r2SCAN+rVV10 run on hydrogen-passivated silicon (001) 2×1 surface having SB steps with rebonded edge atoms, reaction GeH4(g) + H* → GeH3* + H2(g) (exchange with a surface group; the molecule's Ge atom gives one of its own H atoms to the leaving group, and takes the surface's) at a surface Si atom that is rebonded to a step, 4.73 nm² simulation cell (remark: not checked against measurements) finished: E_ads of the unreacted molecule (negative = bound) = -0.21 eV, energy of reaction between isolated reactants and isolated products = -0.29 eV, energy of the adsorbed products relative to the separated reactants, before desorption = -0.29 eV, energy cost of desorbing the gaseous product from the surface = 0.00 eV
RPBE//r2SCAN+rVV10 run on SiO₂(101) surface (α-cristobalite) bearing 4.9 OH/nm² as single silanols, reaction O-H* + YCp3 → O-Y(C5H5)2* + CpH (first ligand exchange), 1.63 nm² simulation cell (remark: not checked against measurements) finished: E_ads of the unreacted molecule (negative = bound) = 0.12 eV, energy of reaction between isolated reactants and isolated products = -0.08 eV, ΔE_rxn from the separated reactants to the separated products, at the most favourable site found = -0.34 eV, energy of the adsorbed products relative to the separated reactants, before desorption = -0.12 eV, energy cost of desorbing the gaseous product from the surface = 0.04 eV
rev-vdW-DF2//r2SCAN+rVV10 run on bare Ge(111), with adatoms and rest atoms (2×2), etch step NF3(g) → F (on 1 Ge) + NF2 (near the surface, with no covalent bond to it) (NF3 breaking its N-F bond), 1.66 nm² cell (remark: not checked against measurements) finished: adsorption energy E_ads prior to reaction, with negative values for exothermic adsorption = -0.16 eV
RPBE//r2SCAN+rVV10 run on m-HfO₂(-111) fluorinated to 18.3 F per nm², ligand transfer F* + HCl → Cl* + HF, which hands Cl to a top Hf atom (originally bonded to 5 F and 3 O), in-plane supercell area: 1.31 nm2 (remark: not checked against measurements; the starting site has a lower form; the surface is metastable, as it has a lower form) finished: adsorption energy E_ads prior to reaction, with negative values for exothermic adsorption = 0.25 eV
rev-vdW-DF2//r2SCAN+rVV10 run on Cl-covered Si(001)-2×1, reaction GeCl2(g) + Cl* → GeCl3* (insertion in a surface bond) at a surface Ge atom next to Si, 2.36 nm² cell (remark: not checked against measurements) finished: binding energy of the reactant to the surface (negative if bound) = -0.36 eV, final-state energy referenced to the separated reactants = -0.47 eV
RPBE//r2SCAN+rVV10 run on β-Si₃N₄(0001) bearing 6.0 NH₂ groups and 6.0 NH groups per nm², reaction N-SiCl3* + H → N-SiCl2* + HCl (ligand's removal by a hydrogen atom; following N-H* + SiCl4 → N-SiCl3* + HCl; the grafted Si is bonded to one NH of the surface), 1.50 nm² simulation cell (remark: not checked against measurements) finished: E_ads of the unreacted molecule (negative = bound) = 0.11 eV, energy of reaction between isolated reactants and isolated products = -0.22 eV, energy of the adsorbed products relative to the separated reactants, before desorption = -0.17 eV, energy cost of desorbing the gaseous product from the surface = -0.05 eV
HSE06-D3(BJ)//r2SCAN+rVV10 run on clean GaN(000-1) with a 2×2 Ga-adatom reconstruction, reaction Ga(CH3)3(g) → Ga(CH3)2* + CH3* (dissociative adsorption; Ga(CH3)2 goes to the N rest atom and CH3 to the Ga adatom) at an adatom and the nearest rest atom (bare Ga and bare N), 1.05 nm² simulation cell (remark: not checked against measurements) finished: E_ads of the unreacted molecule (negative = bound) = -2.54 eV, product energy referenced to the separated reactants = -3.80 eV